{"compound": "O on ethylbenzene-precovered Ru(10-15) (1.8 molecules nm⁻²)", "system": "1.69 nm² cell, PhEt: ethylbenzene", "method": "r2SCAN+rVV10//rev-vdW-DF2", "remark": "the same calculation in rev-vdW-DF2 missed its lab check on clean surfaces; the clean surface's cell may differ in width", "E_ads − E_ads(clean surface), positive if weaker [eV]": -0.07}
{"compound": "CH3CH(CH3)OH adsorbed on the (111) face of iridium with an existing adlayer of 1.9 EtCp/nm²", "system": "1.61 nm² of surface per periodic cell", "method": "rev-vdW-DF2", "remark": "this method missed its lab check on clean surfaces; the clean surface's cell may differ in width; it binds differently on the clean surface", "E_ads − E_ads(clean surface), positive if weaker [eV]": 0.15}
{"compound": "BH3 adsorbed on the (110) face of molybdenum already covered with 2.3 cyclopentadienyl ligands per square nanometer", "system": "1.75 nm² of surface per periodic cell", "method": "optB88-vdW//rev-vdW-DF2", "remark": "the same calculation in rev-vdW-DF2 missed its lab check on clean surfaces; the clean surface's cell may differ in width", "E_ads − E_ads(clean surface), positive if weaker [eV]": -0.22}
{"compound": "Cu(Me-amd) adsorbed on Al-terminated θ-CuAl2(001) precovered with 6.2 C2H5 per nm²", "system": "1.46 nm² cell, Me-amd: N,N'-dimethylacetamidinate", "method": "RPBE//rev-vdW-DF2", "remark": "the same calculation in rev-vdW-DF2 missed its lab check on clean surfaces; the surface itself rearranges; the layer rearranges into a higher form than its reference, and a lower one may exist; an adsorbed state may be short-lived; the layer has a lower arrangement that the search missed", "E_ads − E_ads(clean surface), positive if weaker [eV]": 3.55}
{"compound": "SiH2I2 adsorbed on Si-terminated C54-TiSi2(111) precovered with 3.9 (Cp) per nm²", "system": "1.82 nm² of surface per periodic cell", "method": "RPBE//rev-vdW-DF2", "remark": "the same calculation in rev-vdW-DF2 missed its lab check on clean surfaces; an adsorbed state may be short-lived; it may split as it lands; a pose with a barely broken bond is lower; the layer has a lower arrangement that the search missed; the clean surface's cell may differ in width; it binds differently on the clean surface", "E_ads − E_ads(clean surface), positive if weaker [eV]": -0.07}
{"compound": "SiH2Cl on CoSi(100) with mixed Co/Si termination and a Me-amd precoverage of 3.2 per nm²", "system": "1.56 nm² cell, Me-amd: N,N'-dimethylacetamidinate", "method": "rev-vdW-DF2", "remark": "this method missed its lab check on clean surfaces; the layer has a lower arrangement that the search missed; the clean surface's cell may differ in width", "E_ads − E_ads(clean surface), positive if weaker [eV]": 0.74}
{"compound": "atomic H adsorbed on Ni/Si-terminated NiSi(111) precovered with 1.9 dmap per nm²", "system": "1.54 nm² cell, dmap: 1-dimethylamino-2-propoxide", "method": "optB88-vdW//rev-vdW-DF2", "remark": "the same calculation in rev-vdW-DF2 missed its lab check on clean surfaces; the layer rearranges into a lower form than its reference; the clean surface's cell may differ in width", "E_ads − E_ads(clean surface), positive if weaker [eV]": 0.00}
{"compound": "adsorbed SiH3CH3 on the Si-terminated (10-12) surface of NbSi2 at a preadsorbed Si coverage of 13.7 atoms nm⁻²", "system": "1.53 nm² of surface per periodic cell", "method": "optB88-vdW//rev-vdW-DF2", "remark": "the same calculation in rev-vdW-DF2 missed its lab check on clean surfaces; the layer has a lower arrangement that the search missed; it binds differently on the clean surface", "E_ads − E_ads(clean surface), positive if weaker [eV]": 0.25}